compound  space group  case  theory  remark  result
(10-11) Mg2Hf2Pt3 surface  R-3m, #166  3.9 Å film  DFT (PBEsol)  -  work function φ 3.28 eV
(11-20) Hf3TiBi2P2 surface  P3m1, #156  5.6 Å film  DFT (PBEsol)  -  surface formation energy 1.61 J/m^2
Ba5Sr2Ca5  C2/m, #12  neutral vacant Ca site (Va_Ca) (site 3 of 3), 36-atom cell  r2SCAN meta-GGA  -  density of electronic states g(E) within roughly 0.4 eV on either side of the Fermi level 1.419 states/eV per atom
K2S3  Cmc21  (100) surface, 10.8 Å film  DFT-LDA  -  ionization potential (IP) 4.57 eV
NaRhSe2  R-3m, #166  Ni substitutional on Rh (Ni_Rh), 1 in 7  HSE06 hybrid DFT  -  calculated largest energy gap near the Fermi level 1.169 eV; calculated occupied-unoccupied gap 0.000 eV; total spin magnetic moment of the cell 1 μ_B; maximum local spin moment 1.257 μ_B
Lu4S5O3  Cm, #8  -  r²SCAN+D4  -  calculated bandgap energy 2.57 eV
Ti4Pd3Pt  Fmm2  -  r2SCAN meta-GGA  -  density of electronic states g(E) within roughly 0.4 eV on either side of the Fermi level 1.022 states/eV per atom; formation energy referenced to the Pmma phases of TiPt and TiPd -8.929 meV per atom
NaF3  R-3m  (11-20) surface, 3.7 Å film  vdW-DF2  -  ionization potential (IP) 8.82 eV
MgCdTaPd9  I4/mmm, #139  -  DFT (PBEsol)  -  cell volume per atom 15.1 Å³ per atom
Ta3Ir5  Cmmm  -  HSE06 hybrid DFT  -  density of electronic states g(E) within roughly 0.4 eV on either side of the Fermi level 0.483 states/eV per atom
(10-10) AuNiBi2 surface  P-3m1, #164  3.8 Å film  DFT (PBEsol)  doubtful  work function φ 4.20 eV
(010) TlHClBr surface  Cm, #8  15.0 Å film  HISS  -  ionization potential (IP) 6.92 eV
Ba2AuCuAs2  P-6m2, #187  Cd substitutional on Cu (Cd_Cu), 1 in 4  r²SCAN+SOC  -  density of electronic states g(E) within roughly 0.4 eV on either side of the Fermi level 0.298 states/eV per atom
Ba3Au  -  (11-20)-oriented film, about 14 Å thick  BEEF-vdW  -  density of electronic states g(E) within roughly 0.2 eV on either side of the Fermi level 1.263 states/eV per atom
Na2TlFeO4  P2/m, #10  -  PBEsol+U  -  maximum local spin moment 4.258 μ_B
Co7Ga3  C2/m  (010) surface, 6.0 Å film  DFT (PBEsol)  -  surface formation energy 2.04 J/m^2
Sr2Cu4SnGe3  P-4m2, #115  -  HSE06 hybrid DFT  -  density of electronic states g(E) within roughly 0.4 eV on either side of the Fermi level 0.338 states/eV per atom
Ca2CuO3 (dicalcium cuprate)  Immm, #71  Sn substitutional on Ca (Sn_Ca), 1 in 10  AM05  -  density of electronic states g(E) within roughly 0.4 eV on either side of the Fermi level 0.161 states/eV per atom
Li2ZnSi  F-43m  -  HSE06 hybrid DFT  -  calculated bandgap energy 0.56 eV
Ca2BiSbO7  Imma, #74  -  TPSSh  -  calculated bandgap energy 1.94 eV
CsLaTe2  R-3m  -  BEEF-vdW  -  calculated bandgap energy 1.79 eV
Sr3CaAu2P2  Cm  -  evGW0@r²SCAN  -  calculated bandgap energy 1.11 eV
Tl2MnBrCl5  I4mm  -  PET-OMat-S (machine-learned potential)  -  cell volume per atom 28.3 Å³ per atom
Sc3RuAl2  P4/mmm, #123  neutral Sc antisite on the Al site (Sc_Al), 24-atom cell  WC  -  density of electronic states g(E) within roughly 0.4 eV on either side of the Fermi level 0.614 states/eV per atom